monoclinic Sn4SeTe3 (C2/m, No. 12), Al_Sn center (next to 2 Se and 4 Te), doped with 6.25% aluminum by DFT (PBEsol) => computed energy gap between occupied and unoccupied states 0.000 eV
InGaAlSb3 (P1) by DFT (PBEsol) => computed energy gap between occupied and unoccupied states 0.189 eV
TiSn3S6Se2 (Cm), As substituting for Se (next to 2 Sn and 1 Ti), 1 in 4 by DFT (PBE) => computed energy gap between occupied and unoccupied states 0.000 eV
monoclinic BiSb3Te6 (Cm, No. 8) by DFT-LDA => computed energy gap between occupied and unoccupied states 0.017 eV